Computed values

With r²SCAN+U, we obtain for gamma-Ti3O5 a maximum magnetic moment on an individual atom of 0.61 μ_B and a Js of 0.27 T.
With r²SCAN, we obtain for NaSc2O4H [P-3m1] an atomic volume of 10.8 Å³ per atom.
Experiment gives CaMn2O4 (orthorhombic, Pbcm) an ordered moment of 3.6 μB (for Mn, 4.2 K). Calculations on CaMn2O4 [No. 70] with r²SCAN+U yield a maximum magnetic moment on an individual atom of 3.30 μ_B, a Js of 0.00 T and an energy of the lowest non-ferromagnetic order relative to the ferromagnetic state of -52.4 meV per magnetic atom.
With r²SCAN, we obtain for EuSO4 [No. 11] a total magnetic moment per atom of 1.17 Bohr magnetons per atom.
With r²SCAN, we obtain for BaGdScO4 [No. 63] a total magnetic moment per atom of 0.00 Bohr magnetons per atom.
Calculations on K2CuPdCl6 [P21/m] with r²SCAN+rVV10 yield a computed energy gap of 0.64 eV.
With r²SCAN, we obtain for MnCr2O6 [No. 58] a density of 5.04 g/cm3, a decomposition energy (negative if stable) of 9 meV per atom, an atomisation energy per atom of 5.14 eV per atom and an electronic density of states at the Fermi level N(EF) of 0.10 per eV per atom.
Calculations on Ba4Hg5In3 [No. 6] with r²SCAN yield an enthalpy of formation of -0.59 eV per atom.
Calculations on Na3LuSb2 [P-3m1] with r²SCAN yield a computed energy gap of 0.52 eV.
With HSE06+D3, we obtain for SrBi3O4Cl3 [No. 107] an enthalpy of formation of -1.70 eV per atom.
Calculations on LaPS [Pnma] with GGA-PBE yield an atomic volume of 22.7 Å³ per atom.
With DD-r²SCANH with spin-orbit coupling, we obtain for Pb2MgF6 [No. 139] a smallest vertical gap relative to the band gap Eg, both from DD-r2SCANH of 0.02 eV.